Computed values

When bis(ethylcyclopentadienyl)ruthenium adsorbed on a full inhibitor layer of bis(dimethylamino)dimethylsilane (bound by SiMe2(NMe2)2 → SiC6H17N2* + ½ H2; 2.0 per nm²) on bare molybdenum(110) (cell footprint 1.54 nm²) is calculated with rev-vdW-DF2//r2SCAN+rVV10 (remark: not checked against measurements), the molecular adsorption energy (negative if bound) is -0.68 eV.
When H2 adsorbed on amorphous SiO₂ with 4.1 OH/nm², functionalized by O-H* + WF₆ → O-WF₅* + HF (cell footprint 1.45 nm²) is calculated with r2SCAN+rVV10 (remark: not checked against measurements; one patch of a glass that a learned potential made; the reference surface relaxed to a lower form; the slab has a lower form), the molecular adsorption energy (negative if bound) is -0.05 eV.
We ran optB88-vdW//r2SCAN+rVV10 on MoOCl4 adsorbed on Cu₂O(100) with a bridging OH density of 5.6 nm⁻², as a model of the native oxide on Cu (cell footprint 1.43 nm²) (remark: not checked against measurements; an electron probably moves on adsorption) and found that its molecular adsorption energy (negative if bound) is -2.34 eV.
When tricarbonyl(trimethylenemethane)ruthenium adsorbed on a full inhibitor layer of benzotriazole (bound by benzotriazole → C6H4N3* + ½ H2; 4.7 per nm²), less one molecule per cell, on bare Cu(111) (1.48 nm² cell) is calculated with rev-vdW-DF2//r2SCAN+rVV10 (remark: not checked against measurements), the molecular adsorption energy (negative if bound) is -0.47 eV.
When (2,4-dimethylpentadienyl)(ethylcyclopentadienyl)ruthenium adsorbed on a full inhibitor layer of acetic acid (bound by AcOH → C2H3O2* + ½ H2; 7.6 per nm²) on bare Ru(0001) (1.57 nm² cell) is calculated with optB88-vdW//r2SCAN+rVV10 (remark: not checked against measurements), the molecular adsorption energy (negative if bound) is -0.64 eV.
When MoO2Cl2 adsorbed on a full inhibitor layer of bis(dimethylamino)dimethylsilane (bound by SiMe2(NMe2)2 → SiC4H12N* + C2H6N*; 1.1 per nm²) on TiN(100) (clean surface) (cell footprint 1.78 nm²) is calculated with rev-vdW-DF2//r2SCAN+rVV10 (remark: not checked against measurements), the molecular adsorption energy (negative if bound) is -3.39 eV.
When Mo(CO)6 adsorbed on amorphous Si₃N₄ surface with 4.3 F atoms and 4.3 NH groups per nm² (cell footprint 1.16 nm²) is calculated with optB88-vdW//r2SCAN+rVV10 (remark: not checked against measurements; one patch of a glass that a learned potential made; the slab has a lower form), the molecular adsorption energy (negative if bound) is -0.72 eV.
When dicarbonyl(methylcyclopentadienyl)(nitrosyl)molybdenum adsorbed on a full inhibitor layer of aniline (bound by aniline → C6H6N* + ½ H2; 2.0 per nm²), less one molecule per cell, on bare W(110) (1.48 nm² cell) is calculated with r2SCAN+rVV10 (remark: not checked against measurements; the adsorbed molecule has taken so much charge that it has all but reacted), the molecular adsorption energy (negative if bound) is -6.24 eV.